Simulation summary

amorphous In-Ga-Zn oxide (In:Ga:Zn = 1:1:4), O atom (neighbours Zn at 1.89 Å (which has 3 O), Zn at 1.95 Å (4 O), Zn at 1.99 Å (4 O), Zn at 2.19 Å (4 O); 2.89 Å from the defect) at an O vacancy with one H 2.2 Å away (charge 0; as H on metal; the missing O was bonded to 4 Zn; the metals nearest to the vacant site are Zn at 1.5 Å, Zn at 2.3 Å, Zn at 2.9 Å, Zn at 3.1 Å and Zn at 3.2 Å)
functional: HSE06 on r²SCAN geometries
remark: not checked against measurements; a learned potential made the glass; it may ionize in a larger cell; this form is never the stable one in HSE06
contact hyperfine parameter for O-17: -49.1 MHz
smallest-magnitude principal value of the ¹⁷O hyperfine tensor: -41.0 MHz
intermediate-magnitude principal value of the ¹⁷O hyperfine tensor: -41.7 MHz
oxygen-17 principal hyperfine parameter A of largest magnitude: -64.6 MHz

a-InGaZnO (In:Ga:Zn = 1:3:6), O atom (neighbours Ga at 1.89 Å (which has 5 O), Ga at 1.90 Å (3 O), In at 2.16 Å (6 O), Zn at 2.32 Å (5 O); 3.0 Å from the defect) at an O vacancy with one H 2.3 Å away (charge 0; as H on metal; the missing O was bonded to 1 Ga and 2 Zn; the metals nearest to the vacant site are Ga at 1.7 Å, Zn at 1.8 Å, Zn at 2.2 Å, Zn at 2.6 Å and Ga at 3.2 Å)
functional: r2SCAN meta-GGA
remark: not checked against measurements; a learned potential made the glass; this form is never the stable one in HSE06
contact hyperfine parameter for O-17: -39.9 MHz
smallest-magnitude principal value of the ¹⁷O hyperfine tensor: -33.1 MHz
intermediate-magnitude principal value of the ¹⁷O hyperfine tensor: -33.2 MHz
oxygen-17 principal hyperfine parameter A of largest magnitude: -53.4 MHz

amorphous In-Ga-Zn oxide (In:Ga:Zn = 3:2:1), O atom (neighbours Ga at 1.90 Å (which has 3 O), Ga at 1.90 Å (4 O), In at 2.18 Å (5 O), In at 2.53 Å (6 O); 3.23 Å from the defect) at an O vacancy with one H 3.4 Å away (charge 0; as H on metal; the missing O was bonded to 1 Ga and 3 Zn; the metals nearest to the vacant site are Zn at 1.7 Å, Ga at 1.8 Å, Zn at 2.0 Å, In at 3.2 Å and Ga at 3.5 Å)
functional: HSE06 on r²SCAN geometries
remark: not checked against measurements; a learned potential made the glass; this form is never the stable one in HSE06
contact hyperfine parameter for O-17: -35.5 MHz
smallest-magnitude principal value of the ¹⁷O hyperfine tensor: -22.8 MHz
intermediate-magnitude principal value of the ¹⁷O hyperfine tensor: -23.1 MHz
oxygen-17 principal hyperfine parameter A of largest magnitude: -60.5 MHz

amorphous oxide of In and Ga in the atomic ratio 1:5, O atom (neighbours Ga at 1.80 Å (which has 4 O), Ga at 1.86 Å (5 O), In at 2.14 Å (4 O); 3.3 Å from the defect) at an O vacancy with one H 2.8 Å away (charge 0; as H on metal; the missing O was bonded to 1 In and 2 Ga; the metals nearest to the vacant site are Ga at 2.1 Å, In at 2.2 Å, Ga at 2.6 Å, In at 2.8 Å and Ga at 3.2 Å)
functional: LAK on r²SCAN geometries
remark: not checked against measurements; a learned potential made the glass; this form is never the stable one in HSE06
contact hyperfine parameter for O-17: -110 MHz
smallest-magnitude principal value of the ¹⁷O hyperfine tensor: -96.0 MHz
intermediate-magnitude principal value of the ¹⁷O hyperfine tensor: -97.0 MHz
oxygen-17 principal hyperfine parameter A of largest magnitude: -135 MHz

low-density a-InGaZnO4 (ρ = 5.24 g/cm³), O atom (neighbours Ga at 1.84 Å (which has 4 O), Zn at 2.05 Å (5 O), In at 2.07 Å (3 O); 3.35 Å from the defect) at an O vacancy with one H 2.5 Å away (charge 0; as H on metal; the missing O was bonded to 1 In, 1 Ga and 1 Zn; the metals nearest to the vacant site are In at 2.0 Å, Zn at 2.2 Å, In at 2.6 Å, Ga at 3.1 Å and Zn at 3.1 Å)
functional: LAK on r²SCAN geometries
remark: not checked against measurements; a learned potential made the glass; this form is never the stable one in HSE06
contact hyperfine parameter for O-17: -41.0 MHz
smallest-magnitude principal value of the ¹⁷O hyperfine tensor: -31.7 MHz
intermediate-magnitude principal value of the ¹⁷O hyperfine tensor: -32.2 MHz
oxygen-17 principal hyperfine parameter A of largest magnitude: -59.2 MHz

amorphous oxide of In and Ga in the atomic ratio 1:1, O atom (neighbours Ga at 1.95 Å (which has 5 O), Ga at 2.11 Å (4 O), In at 2.18 Å (4 O), In at 2.32 Å (6 O); 2.69 Å from the defect) at an O vacancy with one H 3.1 Å away (charge 0; as H on metal; the missing O was bonded to 1 In and 2 Ga; the metals nearest to the vacant site are Ga at 1.9 Å, Ga at 2.2 Å, In at 2.2 Å, Ga at 2.6 Å and Ga at 3.5 Å)
functional: HSE06 on r²SCAN geometries
remark: not checked against measurements; a learned potential made the glass; it may ionize in a larger cell; this form is never the stable one in HSE06
contact hyperfine parameter for O-17: -129 MHz
smallest-magnitude principal value of the ¹⁷O hyperfine tensor: -111 MHz
intermediate-magnitude principal value of the ¹⁷O hyperfine tensor: -112 MHz
oxygen-17 principal hyperfine parameter A of largest magnitude: -164 MHz

amorphous oxide of In and Ga in the atomic ratio 3:1, O atom (neighbours In at 2.06 Å (which has 6 O), In at 2.07 Å (6 O), In at 2.14 Å (4 O); 3.14 Å from the defect) at an O vacancy with one H 3.4 Å away (charge 0; as H on metal; the missing O was bonded to 2 In and 1 Ga; the metals nearest to the vacant site are In at 2.0 Å, In at 2.1 Å, In at 3.4 Å, In at 3.5 Å and In at 3.7 Å)
functional: LAK on r²SCAN geometries
remark: not checked against measurements; a learned potential made the glass; this form is never the stable one in HSE06
contact hyperfine parameter for O-17: -61.1 MHz
smallest-magnitude principal value of the ¹⁷O hyperfine tensor: -46.6 MHz
intermediate-magnitude principal value of the ¹⁷O hyperfine tensor: -47.0 MHz
oxygen-17 principal hyperfine parameter A of largest magnitude: -89.8 MHz

amorphous oxide of Ga and Zn in the atomic ratio 1:5, O atom (neighbours Ga at 1.83 Å (which has 3 O), Zn at 1.95 Å (4 O), Zn at 1.99 Å (4 O); 2.48 Å from the defect) at an O vacancy holding one H (charge 0; as H on metal; the missing O was bonded to 1 Ga and 2 Zn; nearest metals Zn at 1.8 Å, Zn at 2.1 Å, Zn at 2.7 Å, Ga at 2.7 Å and Zn at 2.8 Å)
functional: r2SCAN meta-GGA
remark: not checked against measurements; a learned potential made the glass; this form is never the stable one in HSE06
contact hyperfine parameter for O-17: -83.0 MHz
smallest-magnitude principal value of the ¹⁷O hyperfine tensor: -60.0 MHz
intermediate-magnitude principal value of the ¹⁷O hyperfine tensor: -60.0 MHz
oxygen-17 principal hyperfine parameter A of largest magnitude: -128 MHz

amorphous Ga-Zn oxide (Ga:Zn = 2:1), O atom (neighbours Ga at 1.85 Å (which has 4 O), Ga at 1.87 Å (3 O), Zn at 2.15 Å (5 O); 3.6 Å from the defect) at an O vacancy holding one H (charge 0; as H on metal; the missing O was bonded to 2 Ga and 1 Zn; nearest metals Ga at 1.8 Å, Ga at 1.9 Å, Zn at 3.3 Å, Ga at 3.3 Å and Ga at 3.3 Å)
functional: r2SCAN meta-GGA
remark: not checked against measurements; a learned potential made the glass; the structure isn't a minimum in HSE06; it may ionize in a larger cell; this form is never the stable one in HSE06
contact hyperfine parameter for O-17: -67.0 MHz
smallest-magnitude principal value of the ¹⁷O hyperfine tensor: -53.7 MHz
intermediate-magnitude principal value of the ¹⁷O hyperfine tensor: -54.4 MHz
oxygen-17 principal hyperfine parameter A of largest magnitude: -93.0 MHz

a-InGaZnO (In:Ga:Zn = 1:4:1), O atom (neighbours Ga at 1.98 Å (which has 6 O), Ga at 1.99 Å (4 O), In at 2.12 Å (4 O), In at 2.20 Å (5 O); 2.56 Å from the defect) at an O vacancy holding one H (charge 0; as H on metal; the missing O was bonded to 1 In and 2 Ga; nearest metals Ga at 1.7 Å, Ga at 2.1 Å, In at 3.0 Å, Ga at 3.2 Å and Ga at 3.3 Å)
functional: HSE06 on r²SCAN geometries
remark: not checked against measurements; a learned potential made the glass; it may ionize in a larger cell; this form is never the stable one in HSE06
contact hyperfine parameter for O-17: -107 MHz
smallest-magnitude principal value of the ¹⁷O hyperfine tensor: -93.0 MHz
intermediate-magnitude principal value of the ¹⁷O hyperfine tensor: -94.0 MHz
oxygen-17 principal hyperfine parameter A of largest magnitude: -135 MHz

amorphous In-Zn oxide (In:Zn = 2:1), O atom (neighbours In at 2.21 Å (which has 4 O), Zn at 2.22 Å (5 O), In at 2.33 Å (6 O), In at 2.33 Å (5 O); 2.26 Å from the defect) at an O vacancy with one H 3.1 Å away (charge 0; as H on metal; the missing O was bonded to 3 In and 1 Zn; the metals nearest to the vacant site are In at 1.8 Å, In at 2.2 Å, In at 2.2 Å, In at 3.4 Å and In at 3.5 Å)
functional: LAK on r²SCAN geometries
remark: not checked against measurements; a learned potential made the glass; the structure isn't a minimum in HSE06; this form is never the stable one in HSE06
contact hyperfine parameter for O-17: -55.2 MHz
smallest-magnitude principal value of the ¹⁷O hyperfine tensor: -42.7 MHz
intermediate-magnitude principal value of the ¹⁷O hyperfine tensor: -43.0 MHz
oxygen-17 principal hyperfine parameter A of largest magnitude: -79.9 MHz